First-principles data

We ran PET-OMAD-S (machine-learned potential) on Sc8As2Se5S (Immm, No. 71) and found that its formation energy is -1.70 eV per atom.

When Ba2Y2AgAuTe6 (Amm2) is calculated with DFT-LDA (remark: doubtful: it includes the strain energy of another functional's geometry), the formation energy is -1.24 eV per atom.